Q: What does r2SCAN+rVV10 give for TiN(001) bonded to Li3PO4(110) (lithiophosphate type)?
A: The spacing is 2.02 Å.

Task: estimate the r2SCAN+rVV10 result for Pd(001) bonded to Nb2O5(111) (B-type pentoxide type).
Answer: spacing 1.69 Å

Task: estimate the r2SCAN+rVV10 result for TiN(001) on YF3(111) (β-YF3 structure).
Answer: spacing 1.97 Å

Task: estimate the r2SCAN+rVV10 result for Cu(001) bonded to YVO4(110) (zircon type).
Answer: spacing 1.72 Å

Q: What does r2SCAN+rVV10 give for NiAl(110) bonded to LaAlO3(11−20) (rhombohedral perovskite type)?
A: The spacing is 2.11 Å.

Q: What does r2SCAN+rVV10 give for Co(0001) on ZrO2(001) (tetragonal zirconia structure)?
A: The spacing is 1.60 Å.

Q: What does r2SCAN+rVV10 give for Mo(110) on HfO2(001) (tetragonal zirconia structure)?
A: The spacing is 1.68 Å.

Task: estimate the r2SCAN+rVV10 result for Rh(111) bonded to AlF3(11−20) (rhombohedral trifluoride type).
Answer: spacing 2.47 Å

Task: estimate the r2SCAN+rVV10 result for Ag(001) bonded to Al2O3(0001) (corundum structure).
Answer: spacing 2.20 Å

Task: estimate the r2SCAN+rVV10 result for Ni(111) bonded to AlPO4(10−12) (berlinite type).
Answer: spacing 1.81 Å

Task: estimate the r2SCAN+rVV10 result for AgMg(110) bonded to ZrO2(001) (baddeleyite structure).
Answer: spacing 1.69 Å

Task: estimate the r2SCAN+rVV10 result for Pt(111) on SnO2(101) (rutile structure).
Answer: spacing 1.88 Å

Q: What does r2SCAN+rVV10 give for Zn(0001) on KBr(110) (rock salt structure)?
A: The spacing is 3.12 Å.

Task: estimate the r2SCAN+rVV10 result for Mo(110) bonded to CaO(001) (rock salt type).
Answer: spacing 2.52 Å

Task: estimate the r2SCAN+rVV10 result for Au(111) bonded to Hf-terminated SrHfO3(101) (orthorhombic perovskite type).
Answer: spacing 2.31 Å

Q: What does r2SCAN+rVV10 give for Bi(0001) bonded to Y2Si2O7(110) (thortveitite type)?
A: The spacing is 2.65 Å.

Q: What does r2SCAN+rVV10 give for Cu(111) on Nb2O5(111) (B-type pentoxide structure)?
A: The spacing is 1.64 Å.

Task: estimate the r2SCAN+rVV10 result for Cd(0001) bonded to SiO2(101) (α-cristobalite structure).
Answer: spacing 2.92 Å

Task: estimate the r2SCAN+rVV10 result for Co(0001) bonded to TiO2(110) (brookite structure).
Answer: spacing 1.54 Å

Q: What does r2SCAN+rVV10 give for Au(111) on Y2Si2O7(110) (thortveitite structure)?
A: The spacing is 2.42 Å.

Task: estimate the r2SCAN+rVV10 result for V(110) bonded to MgF2(100) (rutile type).
Answer: spacing 1.87 Å

Q: What does r2SCAN+rVV10 give for Ag(111) on ZrO2(101) (tetragonal zirconia structure)?
A: The spacing is 2.47 Å.

Q: What does r2SCAN+rVV10 give for Ce(001) on KCl(001) (rock salt structure)?
A: The spacing is 3.18 Å.

Task: estimate the r2SCAN+rVV10 result for Au(111) on Sr-ended SrHfO3(010) (orthorhombic perovskite structure).
Answer: spacing 2.76 Å